PBEsol predicts that Rb₂Ir₃Pt₇Si₅ [C2] has a V/N of 18.2 Å³ per atom.

HSE06 predicts that LaNd2TaO7 [Pnma] has a density of 7.42 g/cc.

HSE06 predicts that Ca₃Cd(O₂)₄ [R-3] has a formation energy of -1.59 eV atom⁻¹.

r²SCAN gives AuReN₂ [P6₃/mmc] a density of 14.55 g/cc, a formation energy ΔEcp relative to the most competing phases of 0 meV atom⁻¹, a cohesive energy Ec of 5.18 eV atom⁻¹ and a density of states at the Fermi level of 0.14 per eV per atom.

r2SCANh gives Bi₅Ti₂Ta₁₅Nb₂O₅₄ [P1] a density of 8.36 g/cc and a formation energy ΔEcp relative to the most competing phases of 49 meV atom⁻¹.

r²SCAN predicts that Sc₃WRu₄ [R-3m] has a calculated band gap of 0.00 eV.

r²SCAN gives BaZr₁₂C₉O₆ [P4/mmm] a magnetization M of 0.00 μB per atom.

r²SCAN gives CuSbF₆ [Fm-3m] a formation energy of -2.18 eV atom⁻¹.